Simulation summary

Within r²SCAN+rVV10, Li2GeSe3 (P21/c) is found to have a net magnetic moment of 0.00 μB/atom.

Within DFT-r2SCAN, MnGa15As15Te (R3m, No. 160) is found to have a net magnetic moment of 0.00 μB/atom.